- Ti on an Al site at the Σ7 (321)[1̄11] symmetric tilt grain boundary of CsCl-structured RuAl, Al substitutional site, 2.9 Å off the boundary plane, 1 solute/1.00 nm²: DFT (r2SCAN) (remark: not checked against measurements) E_seg vs. substitutional solute in bulk RuAl (E_seg < 0: segregation favored) 0.03 eV